Computed values

We ran HISS on interstitial H in non-crystalline In-Ga oxide of metal ratio In:Ga = 1:1 (E_F at CBM, ½H2 as reference state, 180-atom structure no. 5) (remark: a learned potential made the glass; not checked against measurements; includes a lasting rearrangement of the glass) and found that its E_form at the most stable site (OH beside 2 trapped e⁻, q = -1) is 0.11 eV.
We ran r²SCAN+rVV10 on the reaction Al(CH3)3(g) → Al(CH3)2* + CH3* (dissociative adsorption; Al(CH3)2 goes to the As atom and CH3 to the Ga atom) at two bonded surface atoms (bare Ga and bare As) on clean (110) surface of GaAs (1.35 nm² supercell) and found that its Bader charge of reacting As (TS) is -1.18 e, its Bader charge of reacting Ga (TS) is 0.89 e, its Bader charge of reacting Al (TS) is 2.30 e and its Bader charge of reacting C (TS) is -0.50 e.
We ran ωB97X-D3(BJ) on the vapor-phase oxidative addition (OA) step PtCl2(CO) + H2O → PtH(OH)Cl2(CO) and found that its reaction entropy change ΔS at 298 K and a pressure of 1 bar is -146.5 J/(mol K) and its ΔZPVE from reactants to products is 4.3 kJ/mol.
When the gas-phase reaction SiH3(SiMe3) → SiH3 + SiMe3 is calculated with a collision-limit estimate on ωB97M-V//PBE0-D3(BJ) (remark: not checked against measurements), the upper bound on log10(k∞/s⁻¹) at 200 °C is -18.3, the upper bound on log10(k∞/s⁻¹) at 300 °C is -11.9 and the upper bound on log10(k∞/s⁻¹) at 400 °C is -7.5.
We ran r²SCAN + Boltzmann transport with a constant mean free path on TaReSi in P-62m (geometry optimized at the r²SCAN level) (remark: not checked against measurements) and found that its three-axis average of the transverse orbital MR at a field-mean free path product of 100 T nm is 2.1 %, its three-axis average of the transverse orbital MR at a field-mean free path product of 1000 T nm is 46 %, its orbital Δρ/ρ (B ∥ I, three-axis average, Bℓ = 100 T nm) is 0.96 % and its orbital Δρ/ρ (B ∥ I, three-axis average, Bℓ = 1000 T nm) is 15 %.
We ran HSE06 hybrid DFT on Cl replacing C (Cl_C) in 3C-silicon carbide (3C polytype, charge +2, spin 1/2, about Td symmetry, nucleus: C with 4 Si at 1.88 to 1.89 Å, 5.25 Å from the atom with the most spin, mean of 4 alike) (remark: the cell is far too small for this state) and found that its ¹³C hyperfine tensor eigenvalue with the smallest absolute value is 11.3 MHz, its principal ¹³C hyperfine coupling constant of intermediate magnitude is 11.3 MHz, its largest-magnitude principal value of the ¹³C hyperfine tensor is 11.4 MHz and its core-polarization correction to the ¹³C Fermi-contact hyperfine coupling is 0.35 MHz.
We ran HSE06 hybrid DFT on wurtzite GaN with Ca on 12.5% of the cation sites and compensating vacancies on 4.17% of the N sites (stress-free, one quasi-random Ga42Ca6N46 cell) (remark: not checked against measurements) and found that its kt² is 6.3 %.
When a free-standing (111)-cut slab of CaF₂-type CeO2 (Fm-3m) containing 5 cation planes (surface loading of 1 H2O for every 51 Å² of each face) is calculated with one-shot HSE06 on r²SCAN+rVV10 orbitals and geometries (remark: not checked against measurements; sensitive to the arrangement of H; one-shot gaps come out too wide in this compound; the k-mesh can miss a band edge), the mean of the top- and bottom-surface EAs is 2.80 eV and the calculated bandgap energy (counting any surface states) is 4.4 eV.
We ran rev-vdW-DF2 on the step BCl* + H* → HCl* + B* on the (110) facet of W (remark: not checked against measurements) and found that its reaction energy with each species adsorbed separately is 1.81 eV.
When HfCl4/hydroxylated m-HfO2(-111), OH density 2.3 nm⁻² terminal and 2.3 nm⁻² bridging (coverage 0.76 per nm², reacted: split into HfCl3 (on Hf and O) and Cl (on Hf), 1 Hf-Cl bond opened) is calculated with r²SCAN+rVV10 (remark: not checked against measurements; other products may be lower), the adsorption energy of the reacted state relative to the gas-phase molecule (negative if exothermic) is -3.20 eV.
We ran optB88-vdW//rev-vdW-DF2 on CH3 adsorbed on the Cp-precovered, Al/Ni-terminated NiAl(110) surface (2.4 Cp/nm²) (supercell area of 1.64 nm²) (remark: the same calculation in rev-vdW-DF2 missed its lab check on clean surfaces; the search may have missed a lower arrangement of the layer) and found that its energy of adsorption (negative = exothermic) is -1.54 eV.
When a substitutional nitrogen impurity (N_O) in amorphous In-Ga-Zn-O of composition In:Ga:Zn = 2:1:2 (O site with bond lengths of 1.93, 1.93 Å (O–Zn) and 2.16, 2.22 Å (O–In) before defect formation, ε_F at the CBM, μ = ½E(N2) and ½E(O2)) is calculated with r2SCAN meta-GGA (remark: a learned potential made the glass; not checked against measurements, and a related check on crystals missed; one site in one model), the formation energy in charge state +1 is 5.68 eV and the formation energy in charge state -1 is 4.20 eV.
When monoclinic (P21/c) ZrO2 with Zn on 3.12% of the cation sites and compensating vacancies on 1.56% of the O sites (stress-free, one quasi-random Zr31ZnO63 cell) is calculated with DFT (PBEsol) (remark: not checked against measurements), the total energy difference with respect to the polar Pca2_1 polymorph is -51.9 meV per formula unit.
We ran harmonic transition-state theory on r²SCAN+rVV10//rev-vdW-DF2 on the reaction cyclo[C(CH2)CHCHCHCH]* + O* → cyclo[C(CH)CHCHCHCH]* + OH* on Rh(211) (remark: the same calculation in rev-vdW-DF2 missed its lab check on barriers; the slab's lower magnetic state isn't used) and found that its lg(k_f/s⁻¹) at 200 °C, site-normalised, unit coverages is 1.1, its lg(k_f/s⁻¹) at 300 °C, site-normalised, unit coverages is 3.1, its lg(k_f/s⁻¹) at 400 °C, site-normalised, unit coverages is 4.6 and its log10 of the reverse rate constant in s⁻¹ at 300 °C, per site at unit coverages is 3.6.
When the etch step *NH + HBr(g) → Br (on 1 Ga) + *NH-H (HBr splitting its H-Br bond; once the site has reacted with 1 HBr) on adsorbate-free GaN(10-10) (cell area 0.99 nm²) is calculated with HSE06-D3(BJ)//r²SCAN+rVV10 (remark: not checked against measurements), the energy of adsorption before reaction (negative = favourable) is -0.59 eV and the relative energy of the product (separated reactants = 0) is -1.86 eV.
When silicon diffusion along the Σ5 (210)[001] symmetric tilt grain boundary in fcc copper is calculated with DFT (PBEsol) (remark: the same calculation in r2SCAN missed its lab check), the activation energy for diffusion along [001] (including any defect formation energy) is 0.84 eV, the activation energy for diffusion along [1-20] (including any defect formation energy) is 1.08 eV, the minimum activation energy over directions, referenced to bulk diffusion is -1.02 eV and the Q_gb,min − Q_bulk + E_seg is -1.40 eV.
When B on Al's site next to Mg on Al's site in wurtzite AlN in P63mc (in its lowest form at each charge) is calculated with HSE06 hybrid DFT (remark: not checked against measurements), the minimum principal component of the elastic dipole tensor, charge state +1, Fermi level at the valence band maximum (positive for expansion) is -3.4 eV, the second-largest principal value of the elastic dipole tensor P_ij at q = +1 with the Fermi level at the valence band edge (positive sign for expansion) is 2.3 eV and the P_max(q = +1, E_F = E_VBM), largest eigenvalue of the elastic dipole tensor (positive = expansion) is 6.9 eV.
We ran TASK on r²SCAN+rVV10 geometries on 2H-MoSe2:Cl (P63/mmc, 6.25% Se-site substitution, [Cl] = 2.0×10²¹ cm⁻³) (layered crystal in bulk form, neutral dopant superlattice, r2SCAN+rVV10 cell parameters of the undoped host, SOC excluded) (remark: not checked against measurements; its carriers are neither clearly free nor bound) and found that its energy of the conduction valley at 0.25 of the way from K to H relative to the band edge (undoped host) is 0.032 eV, its depth of the valence valley at K below the valence band edge (undoped host) is 0.330 eV and its change on doping in the depth of the valence valley at K below the valence band edge is -0.032 eV.
We ran HSE06 at r²SCAN's lattice on substitutional Al complexed with a F interstitial defect (Al_Si–F_i) in c-silicon (charge 0, C1 symmetry, local vibrational mode: the only one, an asymmetric Si-F-Al stretch) and found that its harmonic wavenumber for a supercell of 64 lattice sites with single-k-point sampling is 725 cm⁻¹.
When the band of the antisymmetric deformation of CH3 bonded to Si (6 modes per cell) at the reacting site after the step O-H* + SiMe3Cl → O-SiMe3* + HCl on hydroxylated α-Al2O3(0001) (15.3 bridging OH/nm²) (1.4 nm² surface cell) is calculated with rev-vdW-DF2 (remark: such values missed their lab check in r2SCAN+rVV10; the product may have lower forms), the harmonic vibrational frequency (intensity-weighted average) is 1428 cm⁻¹.
When Sr-doped polar orthorhombic HfO2 (Pca2₁) with Sr on 3.12% of cation sites and charge-compensating vacancies on 1.56% of O sites (biaxially strained (+1%) (111) film, single Hf31SrO63 SQS, coherent polarization reversal, O-crossing path through Pbcm (cation planes traversed)) is calculated with DFT-LDA (remark: the same calculation in r2SCAN+rVV10 missed its lab check; real films switch at far lower fields), the E_c,int from the path's maximum slope, forward direction is 21.5 MV/cm and the intrinsic coercive field for backward switching, from the steepest slope of the energy path is 19.0 MV/cm.
When tetragonal (P42/nmc) ZrO2 with Ce on 6.25% of the cation sites (clamped to the polar phase's (001) plane at 0% biaxial strain, in its own lowest orientation, one quasi-random Zr30Ce2O64 cell) is calculated with r²SCAN+rVV10 (remark: not checked against measurements), the smallest pseudocubic lattice constant is 5.088 angstrom, the second-longest pseudocubic lattice parameter is 5.099 angstrom and the max(a_pc, b_pc, c_pc) is 5.289 angstrom.
When LuAg2 in I4/mmm (geometry optimized at the r²SCAN level) is calculated with r²SCAN + SOC + Boltzmann transport with a constant relaxation time (remark: the same calculation in r2SCAN missed its lab check on Hall coefficients for a constant mean free path), the ordinary Hall coefficient for B ∥ a and ω_cτ ≪ 1 at 295 K (R_H < 0 for electrons) is -3.49 ×10⁻¹⁰ m³/C, the low-field ordinary R_H (295 K, H ∥ c) is 0.704 ×10⁻¹⁰ m³/C and the directional mean of the ordinary Hall coefficient for ω_cτ ≪ 1 at 295 K (R_H < 0 for electrons) is -2.09 ×10⁻¹⁰ m³/C.
We ran r²SCAN-D4//ωB97X-D3(BJ) on the gas-phase dissociation HNEtMe → NEtMe + H (parent molecule: ethylmethylamine) (remark: not checked against measurements) and found that its ΔE_diss(0 K) is 3.69 eV.